According to HSE06 ΔSCF, an O atom (bonded to 1 Si at 1.65 Å, 1 Zr at 2.25 Å and 1 Hf at 2.35 Å; 0.9 Å into the amorphous Hf0.5Zr0.5O2 from the interface) in a stack of a-Hf₀.₅Zr₀.₅O₂-coated a-SiO₂ (remark: atoms' shifts narrowly missed their lab check; one small model of the interface) has an O 1s core-level shift with respect to the mean binding energy in the a-Hf₀.₅Zr₀.₅O₂ interior of 0.91 eV.
According to HSE06 on r2SCAN geometries, an O atom (bonded to 3 In and 1 Ga at 1.99 to 2.58 Å) in amorphous 2:2:1 indium-gallium-zinc oxide (quenched structure 5, no defects) (remark: such values missed their lab check; a learned potential made the glass) has a ¹⁷O quadrupolar coupling constant C_Q of 3.43 MHz.